{"compound": "wollastonite-2M (CaSiO3)", "method": "DFT (r2SCAN)", "shear modulus μ [GPa]": 51, "Young's modulus (Y) [GPa]": 131}
{"compound": "Cu3ScGa2O6", "space_group": "No. 12", "method": "r²SCAN+U", "shear modulus μ [GPa]": 55, "Young's modulus (Y) [GPa]": 148}
{"compound": "inverse spinel MgIn2O4", "space_group": "No. 74", "method": "DFT (r2SCAN)", "shear modulus μ [GPa]": 59, "Young's modulus (Y) [GPa]": 156}
{"compound": "Ni3AlTe2", "space_group": "P63/mmc", "method": "r²SCAN+rVV10", "shear modulus μ [GPa]": 31, "Young's modulus (Y) [GPa]": 78}
{"compound": "Mg4Zr3N7", "space_group": "No. 146", "method": "DFT (r2SCAN)", "shear modulus μ [GPa]": 119, "Young's modulus (Y) [GPa]": 294}
{"compound": "W3N", "space_group": "No. 167", "method": "DFT (r2SCAN)", "shear modulus μ [GPa]": 157, "Young's modulus (Y) [GPa]": 410}
{"compound": "ScCoBC", "space_group": "No. 129", "method": "DFT-PBEsol", "shear modulus μ [GPa]": 91, "Young's modulus (Y) [GPa]": 237}
{"compound": "ZrSnO4", "space_group": "Pca21", "method": "DFT (r2SCAN)", "shear modulus μ [GPa]": 79, "Young's modulus (Y) [GPa]": 207}
{"compound": "V3SbO10", "space_group": "P1", "method": "r²SCAN+rVV10", "shear modulus μ [GPa]": 78, "Young's modulus (Y) [GPa]": 196}
{"compound": "YZr3Mn4Fe16", "space_group": "No. 215", "method": "DFT (r2SCAN)", "shear modulus μ [GPa]": 52, "Young's modulus (Y) [GPa]": 137}
{"compound": "SrCuPF", "space_group": "No. 129", "method": "r²SCAN+rVV10", "shear modulus μ [GPa]": 47, "Young's modulus (Y) [GPa]": 119}
{"compound": "LiCuAsP3", "space_group": "No. 2", "method": "r²SCAN+rVV10", "shear modulus μ [GPa]": 40, "Young's modulus (Y) [GPa]": 99}
{"compound": "Nb2CN", "space_group": "I41/amd", "method": "DFT (r2SCAN)", "shear modulus μ [GPa]": 175, "Young's modulus (Y) [GPa]": 442}
{"compound": "NiBeSi", "space_group": "No. 62", "method": "DFT (r2SCAN)", "shear modulus μ [GPa]": 98, "Young's modulus (Y) [GPa]": 249}
{"compound": "Ge(SeO3)2", "space_group": "No. 147", "method": "r²SCAN+rVV10", "shear modulus μ [GPa]": 28, "Young's modulus (Y) [GPa]": 67}
{"compound": "CrHfSbO6", "space_group": "P-31c", "method": "r²SCAN+U", "shear modulus μ [GPa]": 118, "Young's modulus (Y) [GPa]": 299}
{"compound": "FePtSb6", "space_group": "C2/m", "method": "DFT (r2SCAN)", "shear modulus μ [GPa]": 63, "Young's modulus (Y) [GPa]": 154}
{"compound": "FeSbO3", "space_group": "No. 62", "method": "r²SCAN+U", "shear modulus μ [GPa]": 73, "Young's modulus (Y) [GPa]": 190}
{"compound": "Cu8ZnCoTa6O24", "space_group": "No. 148", "method": "r²SCAN+U", "shear modulus μ [GPa]": 93, "Young's modulus (Y) [GPa]": 241}
{"compound": "FePt3Be2", "space_group": "No. 123", "method": "DFT (r2SCAN)", "shear modulus μ [GPa]": 109, "Young's modulus (Y) [GPa]": 280}
{"compound": "Cs4FeSbO6", "space_group": "No. 38", "method": "r²SCAN+U", "shear modulus μ [GPa]": 19, "Young's modulus (Y) [GPa]": 51}
{"compound": "MgV3O7", "space_group": "No. 59", "method": "r²SCAN+U", "shear modulus μ [GPa]": 25, "Young's modulus (Y) [GPa]": 69}
{"compound": "NaYAg3Sc3Se8", "space_group": "No. 166", "method": "DFT (r2SCAN)", "shear modulus μ [GPa]": 25, "Young's modulus (Y) [GPa]": 67}
{"compound": "Ta4Ga2C", "space_group": "No. 227", "method": "DFT (r2SCAN)", "shear modulus μ [GPa]": 124, "Young's modulus (Y) [GPa]": 315}
{"compound": "Cs2KNi3O6", "space_group": "No. 191", "method": "r²SCAN+U", "shear modulus μ [GPa]": 17, "Young's modulus (Y) [GPa]": 44}
{"compound": "TaMn", "space_group": "Pm-3m", "method": "DFT (r2SCAN)", "shear modulus μ [GPa]": 129, "Young's modulus (Y) [GPa]": 332}
{"compound": "C15 CuBe2", "method": "r²SCAN+rVV10", "shear modulus μ [GPa]": 143, "Young's modulus (Y) [GPa]": 324}
{"compound": "TaOBr3", "space_group": "No. 12", "method": "r²SCAN+rVV10", "shear modulus μ [GPa]": 17, "Young's modulus (Y) [GPa]": 41}
{"compound": "NaYCd2Te2Se2", "space_group": "No. 164", "method": "r²SCAN+rVV10", "shear modulus μ [GPa]": 15, "Young's modulus (Y) [GPa]": 41}
{"compound": "BaSiN2", "space_group": "No. 64", "method": "DFT (r2SCAN)", "shear modulus μ [GPa]": 41, "Young's modulus (Y) [GPa]": 108}
{"compound": "Sb2Te2Se", "space_group": "No. 164", "method": "r²SCAN+rVV10", "shear modulus μ [GPa]": 17, "Young's modulus (Y) [GPa]": 43}
{"compound": "Ga4Ge3O12", "space_group": "No. 12", "method": "DFT (r2SCAN)", "shear modulus μ [GPa]": 95, "Young's modulus (Y) [GPa]": 246}